Calculated properties

Q: What does DFT-HSE06 give for Sr3CaS3O (space group Amm2) (remark: doubtful: it includes the strain energy of another functional's geometry)?
A: The energy of mixing from Sr3CaO4 and Sr3CaS4 in the Cmmm structure is 115.4 meV/atom.

Q: What does DFT-r2SCAN give for Sr3CaSO3 (space group Amm2) (remark: doubtful: the cell and its end members may not have kept one structure)?
A: The energy of mixing from Sr3CaO4 and Sr3CaS4 in the Cmmm structure is 125.2 meV/atom.